1. inverse spinel zinc orthostannate (space group Imma, orthorhombic), chlorine-on-oxygen substitution, Wyckoff position 8h (0, 0.02, 0.23): HSE06 hybrid DFT transition level above valence band (+1/0) 2.79 eV, transition level below conduction band (+1/0) 0.03 eV